When SbAlP2 in R3m is calculated with DFT-PBEsol (remark: without LO-TO splitting), the highest-frequency Γ mode without LO–TO splitting is 477 cm^-1.

When Sc4CdAs4S in R3m is calculated with PET-OMat-S+D3(BJ) (machine-learned potential), the elastic constant C44 is 2.64 GPa, the VRH Poisson's ratio is 0.467, the polycrystalline longitudinal sound velocity is 4.098 km/s, the S-wave velocity of the polycrystalline material is 1.021 km/s and the Debye temperature Θ_D from the average sound velocity is 115.4 K.

When bcc Fe (initial structure: Fmmm) is calculated with PET-OMat-S (machine-learned potential), the bulk modulus is 123 GPa. As measured, it has a bulk modulus of 169.8 GPa (bcc).

When galena (PbS) (+0.5% equibiaxial strain in (001)) is calculated with HSE06@PBE, the calculated electronic band gap is 0.9 eV. When unstrained PbS (cubic, Fm-3m) is measured, the band gap is 0.41 eV (298 K).

We ran PBE+D3(BJ) on rock-salt NaF in Fm-3m and found that its ΔE_f is -2.8 eV per atom. As measured, it has a formation enthalpy of -136 kcal/mol (rock-salt).

We ran DFT-PBE on PdCo3GeSi3 in R3 (-1% biaxial strain in the (0001) plane) and found that its lattice constant a is 6.384 angstrom, its lattice parameter c is 8.159 angstrom, its D_calc is 7.613 g/cc, its average nearest-neighbor distance is 2.351 angstrom, its d_min(Pd–first shell) is 2.431 angstrom and its maximum first-shell Pd–neighbour separation r_max is 2.848 angstrom.

We ran PET-OMat-S (machine-learned potential) on BiZr3N in Cmcm, orthorhombic and found that its ΔE_f is -0.9 eV per atom.

When Sn3TiS7Se in P3m1, trigonal (-1.6% strain applied along the [1-100] axis) is calculated with DFT (LDA), the calculated electronic band gap is 0.0 eV.